First-principles data

We ran MACE-MPA-0+D3(BJ) (machine-learned potential) on Li8HfO6 (space group R-3) (+3% biaxial strain in the (0001) plane, other dimensions held) and found that its energy difference ΔE with respect to the unstrained lattice is 12.33 meV per atom and its half-trace of the in-plane stress tensor (compression negative) is 7.062 GPa.
We ran MACE-MPA-0 (machine-learned potential) on Pt3Cd3Sn2 (space group Pm) (-3% biaxial strain in the (001) plane, other dimensions held) (remark: doubtful: it relaxed to a cell whose proportions differ from the given one's by over 8%) and found that its energy difference ΔE with respect to the unstrained lattice is 25.54 meV per atom and its half-trace of the in-plane stress tensor (compression negative) is -7.305 GPa.